When K2Mo2O7 (P-1) is calculated with r2SCAN, the modulus of rigidity (G) is 16 GPa and the Young's modulus E is 40 GPa.
When BaGeO3 (P212121) is calculated with DD-r2SCANH with spin-orbit coupling, the energy by which the lowest direct gap exceeds the band gap with the DD-r2SCANH functional is 0.05 eV.
When NaSrSbO4 (P21/c) is calculated with r2SCAN, the net spin moment is 0.00 Bohr magnetons per atom.
When Si39C41 (P-4) is calculated with r2SCAN, the computed E_gap is 1.70 eV.
We ran r2SCAN on Ba3Y2Zr2Si16N28 (Cmm2) and found that its net spin moment is 0.00 Bohr magnetons per atom.
When SrPdCu (Imma) is calculated with r2SCAN+rVV10, the average volume per atom is 19.1 Å^3/atom.
When HgAl2S4 (Fd-3m) is calculated with r2SCAN, the crystallographic density D_x is 4.63 g/cm3, the ΔE vs. competing phases is 19 meV/atom and the cohesive energy of the solid is 3.75 eV/atom. Experiment gives HgAl2S4 (Fd-3m) a density of 4.68 g/cm³ (spinel, metastable high-pressure phase, X-ray density).
When cubic BaTiO3 is calculated with r2SCAN, the crystallographic density D_x is 6.08 g/cm3, the ΔE vs. competing phases is 9 meV/atom and the cohesive energy of the solid is 6.43 eV/atom. Experiment gives BaTiO3 (Pm-3m) a density of 6.017 g/cm³ (cubic, above 393 K).
We ran r2SCAN on Ba2B2O5 (P21) and found that its relative area of the most exposed facet family in the Wulff construction is 43 % and its Wulff shape flatness is 1.86.
We ran the study of a defect (r2SCAN, against HSE06's band edges, with one trapped carrier's self-interaction removed) on P_S in ordered BeSe0.5S0.5 (I-42d) and found that its formation energy of the defect with the Fermi level at mid-gap, under growth conditions that favour it is 0.66 eV.
We ran r2SCAN on ordered SrSe0.5S0.5 (R-3m) and found that its average volume per atom is 29.2 Å^3/atom.
We ran HSE06 on Ba3Pb2O3 (I4/mmm) and found that its computed E_gap is 0.00 eV.
We ran r2SCAN+rVV10 on Ag2PbBeS4(103) (I-4) (remark: may be polar) and found that its surface formation energy is 0.59 J/m2.
When SmPt2Ge(201) (Pnma) is calculated with LDA, the work function φ is 4.25 eV.
When Cr18Si5O33(CH3)5(BO3) (R3) is calculated with r2SCAN+U+rVV10, the modulus of rigidity (G) is 28 GPa and the Young's modulus E is 67 GPa.
When H_i in Ni2GeAs (P-6m2) is calculated with LDA, the binding energy (BE) of one additional H atom is -0.57 eV, the ΔV_rel(H_i) is 3.9 Å3 and the M_tot(host cell + one H atom) − M_tot(host cell) is 0.00 μB.